r²SCAN+rVV10 predicts that Ni2In-type calcium dihydride [No. 194] has a magnetic moment per atom of 0.00 μB per atom.
r²SCAN+rVV10 gives Tl2TiO3 [Pnma] a magnetic moment per atom of 0.00 μB per atom.